Q: What does DFT-r2SCAN give for Cs6TeSO8F2 in F-43m (remark: doubtful: the cell and its end members may not have kept one structure)?
A: The mixing energy relative to Cs₃TeO₄F and Cs₃SO₄F in the P4̄3m structure is 7.327 meV per atom.